First-principles data

Within PBEsol on HSE06 geometries, an O vacancy (charge 0; 0.4 Å into the orthorhombic Hf0.5Zr0.5O2 from the interface; nearest its centre are Zr at 1.8 Å, Hf at 1.9 Å and O at 2.6 Å) in a stack of amorphous SiO₂ with an orthorhombic Hf₀.₅Zr₀.₅O₂(100) overlayer (remark: atoms' shifts narrowly missed their lab check; one small model of the interface; the alloy is an ordered stand-in) is found to have a defect-induced Zr 3d core-level binding-energy shift without final-state effects, for an individual atom 1.8 Å from the defect centre of -0.24 eV, a defect-induced Hf 4f core-level binding-energy shift without final-state effects, for an individual atom 1.9 Å from the defect centre of 0.01 eV, an average initial-state O 1s BE shift due to the defect for the 2 atoms in the lower-valued of 2 groups 2.6 Å from its center of 0.20 eV, a change in O 1s binding energy on introducing the defect (initial-state model, single atom, higher in value of 2 kinds of site 2.6 Å from the defect centre) of 0.27 eV, a defect-induced O 1s core-level binding-energy shift without final-state effects, for an individual atom 2.9 Å from the defect centre of 0.01 eV and a defect-induced O 1s core-level binding-energy shift without final-state effects, for an individual atom 3.0 Å from the defect centre of 0.08 eV. a free pair of neutral chlorine and vanadium atoms (lowest-energy state found, zero impact parameter, as a function of c.m. collision energy) was studied in scalar-relativistic CCSD(T) (remark: not checked against measurements), where its classical turning point at 30 eV equals 1.196 Å, its classical turning point at 100 eV equals 0.922 Å, its classical turning point at 300 eV equals 0.703 Å and its classical turning point at 3000 eV equals 0.3079 Å. The mean spectrum of 8 random O atoms in amorphous oxide of In and Ga in the atomic ratio 3:1 (undefected host, quenched structure no. 4, broadening width 1 eV, energies corrected to reproduce the experimental peak in ZnO) was studied in r2SCAN with half a core hole (remark: not checked against measurements; a learned potential made the glass), where its O K-edge absorption cross section at the 1st of 2 peaks equals 0.92 Mb and its σ_peak (O K-edge, 2nd of 2 peaks) equals 0.89 Mb. CH₄* on mixed Ru/Si-terminated RuSi(110) (CsCl structure) was studied in optB88-vdW//rev-vdW-DF2 (remark: the same calculation in rev-vdW-DF2 missed its lab check on binding energies), where its Gibbs adsorption energy within the harmonic approximation at 200 °C and 10 Pa equals 0.63 eV, its Gibbs adsorption energy within the harmonic approximation at 300 °C and 10 Pa equals 0.78 eV and its Gibbs adsorption energy within the harmonic approximation at 400 °C and 10 Pa equals 0.93 eV. layered hexagonal (held flat) AlN with Gd on 33.3% of the cation sites (stress-free, one quasi-random Al32Gd16N48 cell) was studied in r2SCAN (remark: not checked against measurements), where its total energy difference with respect to the wurtzite phase equals 254.3 meV per formula unit. Within r2SCAN+rVV10, a short-circuited capacitor of tetragonal P4mm BaTiO₃(001) with Rh-terminated RhAl(001) electrodes (16 cation planes thick, ending in TiO2 below and BaO above, CsCl-type RhAl strained to fit the film, abrupt single-domain model, polarized toward the top interface, reached by spontaneous reversal from the opposite polarity, planes counted from the interface that the polarization points away from) (remark: not checked against measurements; the electrode is strained by up to 5.7%) is found to have an average atoms-in-molecules (AIM) charge per cation in cation layer 1 of 2.17 e, an average atoms-in-molecules (AIM) charge per cation in cation layer 2 of 1.57 e, an average atoms-in-molecules (AIM) charge per cation in cation layer 3 of 2.28 e, an average atoms-in-molecules (AIM) charge per cation in cation layer 4 of 1.56 e, an average atoms-in-molecules (AIM) charge per cation in cation layer 5 of 2.29 e and an average atoms-in-molecules (AIM) charge per cation in cation layer 6 of 1.56 e. the reaction Al(iPr-amd)(C2H5)2* → Al(C2H5)2* + iPr-amd* on Al/Ni-terminated NiAl(110) (iPr-amd: N,N'-diisopropylacetamidinate) was studied in rev-vdW-DF2 (remark: this method puts whole depositions too far uphill), where its reaction energy for separately adsorbed reactants and products equals -0.27 eV. Within a collision-limit estimate on r2SCAN-D4//PBE0-D3(BJ), the gas-phase reaction Li(OEt) → Li + OEt (remark: not checked against measurements) is found to have a log10 k_∞ (s⁻¹), upper bound, 200 °C of -21.6, a log10 k_∞ (s⁻¹), upper bound, 300 °C of -14.9 and a log10 k_∞ (s⁻¹), upper bound, 400 °C of -10.2. the Se(OH) + O⁺ + 2e⁻ channel in the electron ionization of gas-phase SeO(OH) was studied in CCSD(T)//ωB97X-D3(BJ) (remark: not checked against measurements), where its thermodynamic threshold (T = 0 K) equals 17.61 eV. P on Si's site next to interstitial H in β-Si3N4 in P63/m (charge -1, spin 1/2, about C1 symmetry, nucleus: N with 2 Si at 1.74 Å and 1 P at 1.76 Å, 1.76 Å from the atom with the most spin) was studied in HSE06 (remark: this charge is never the stable one), where its spin-up minus spin-down p occupation in the atom's PAW sphere equals 0.025 electrons. gaseous Ta(CH2Ph)Cl3 (name: (benzyl)trichlorotantalum) was studied in ωB97M-V//ωB97X-D3(BJ) (remark: not checked against measurements), where its adiabatic electron affinity equals 1.86 eV. Within ωB97M-V//r2SCAN+rVV10, GaCl₃ on bare wurtzite-structured ZnO(10-10) (coverage 0.75 × 10¹⁴ cm⁻², molecular state) (remark: not checked against measurements; counts from the monomer, though the vapour can be largely dimers) is found to have an E_ads (negative for stable adsorption) of -3.14 eV. [Ni(NH₃)₅(H₂O)]²⁺(aq) + NH₃(aq) ⇌ [Ni(NH₃)₆]²⁺(aq) + H₂O was studied in r2SCAN-D4/SMD//B3LYP-D4 with no outer waters (remark: the same calculation in ωB97M-V/SMD missed its lab check; the method's mean absolute error on like measurements is 8.8 log units), where its log10 of the association constant at 25 °C equals 2.0. MeSH adsorbed on α-cristobalite SiO2(101) with 2.4 OSiMe3 and 2.4 OH per nm² (coverage 0.61 per nm², intact) was studied in r2SCAN+rVV10 (remark: not checked against measurements; distant slab atoms move, so it may depend on the cell's size; one of several forms of this termination), where its E_ads (negative for stable adsorption) equals -0.51 eV. Within r2SCAN+rVV10, MoCl5 adsorbed on a full inhibitor layer of acetic acid (bound by AcOH + OH* → C2H3O2* + H2O; 6.7 per nm²), less one molecule per cell, on a-HfO₂ slab with 6.7 surface OH per nm² (slab cell with a surface area of 1.19 nm²) (remark: not checked against measurements; includes a rearrangement of the surface; one patch of a glass that a learned potential made) is found to have an E_ads of the molecule (negative = bound) of -1.48 eV. Within HSE06, Ge migration by the vacancy mechanism in 4H-SiC in P63mc (path: the lowest for long-range travel within one plane, on Si's site, paired with a vacancy of Si, charge -2) (remark: the pair may not be bound; not checked against measurements) is found to have an activation energy for migration of 3.09 eV.